Calculated properties

Mn<sub>4</sub>GaC<sub>2</sub>As [P-6m2]
functional: r²SCAN
log-log slope of magnetic moment versus volume: 1.33
bulk modulus (K): 156 GPa

C<sub>10</sub>H<sub>14</sub>MnO<sub>9</sub> [P-1]
functional: r²SCAN+rVV10
C11: 46.5 GPa
C12: 18.9 GPa
C13: 27.7 GPa
C22: 35.3 GPa
C23: 19.4 GPa
C33: 65.0 GPa